Simulation summary

r2SCAN ΔSCF on r2SCAN+rVV10 geometries run on (101)-oriented α-cristobalite SiO2 with a single-silanol surface concentration of 4.9 × 10¹⁴ cm⁻², surface O atom (bonded to Si, and to Ta of the adsorbate; 0.3 Å below the adsorbate-free surface's top heavy atom) beside the adsorbed product of the step O-TaCl4* + H2O → O-TaCl3(OH)* + HCl (earlier: TaCl5 binds at O-H and loses Cl as HCl), adsorbed at a surface density of 0.61 × 10¹⁴ per cm² (remark: its lab check passed, but had no case like this; the product may have lower forms) finished: E_B(O 1s) (adsorbate-free surface E_vac = 0, calibrated to one experimental line) = 537.71 eV, XPS chemical shift of O 1s from the substrate component = -0.26 eV, initial-state component of the O 1s binding energy shift with respect to the substrate line = 0.68 eV, final-state contribution to the O 1s core-level shift relative to the substrate peak = -0.94 eV